At the r2SCAN + SOC level, electron carriers in monoclinic HoP5 (holmium pentaphosphide) [P2_1/m] (remark: The undoped crystal's own electrons and holes change the coefficient by 10 μV/K or more up to 10¹⁹ per cm³ at 600 K and up to 10¹⁹ at 900 K, and the second set's often at heavier doping and lower temperature too. Those values hang on the gap, and on giving electrons and holes the same relaxation time. r2SCAN usually makes a gap too narrow. In the DFT code and without spin-orbit coupling, HSE06 gives these bands a gap of 0.67 eV) shows a Seebeck coefficient at 900 K (doping 1e+18 per cm³) of -119 μV/K, a Seebeck coefficient at 900 K (doping 1e+19 per cm³) of -186 μV/K, a Seebeck coefficient at 900 K (doping 1e+20 per cm³) of -182 μV/K and a Seebeck coefficient at 900 K (doping 1e+21 per cm³) of -63 μV/K. At the HSE06 + SOC level, electron carriers in rhombohedral In3 S8 Ti1 Y3 [R-3m] shows a Seebeck coefficient at 900 K (doping 1e+18 per cm³) of 122 μV/K, a Seebeck coefficient at 900 K (doping 1e+19 per cm³) of -37 μV/K, a Seebeck coefficient at 900 K (doping 1e+20 per cm³) of -226 μV/K and a Seebeck coefficient at 900 K (doping 1e+21 per cm³) of -108 μV/K. According to HSE06 + SOC, holes in trigonal Ba3 S2 Te1 [P-3m1] has a Seebeck coefficient at 900 K (doping 1e+18 per cm³) of 629 μV/K, a Seebeck coefficient at 900 K (doping 1e+19 per cm³) of 432 μV/K, a Seebeck coefficient at 900 K (doping 1e+20 per cm³) of 241 μV/K and a Seebeck coefficient at 900 K (doping 1e+21 per cm³) of 110 μV/K. According to r2SCAN + SOC, holes in pyrochlore cadmium pyrotantalate has a Seebeck coefficient at 900 K (doping 1e+18 per cm³) of 845 μV/K, a Seebeck coefficient at 900 K (doping 1e+19 per cm³) of 646 μV/K, a Seebeck coefficient at 900 K (doping 1e+20 per cm³) of 448 μV/K and a Seebeck coefficient at 900 K (doping 1e+21 per cm³) of 248 μV/K.